Simulation summary

Ca6SnGeO2 [Fm-3m] by PBEsol+D3 => alloy formation enthalpy from the Pm-3m parent compounds Ca3SnO and Ca3GeO 4.153 meV per atom, frequency of the highest optical mode at Γ in the computed cell 386.8 cm⁻¹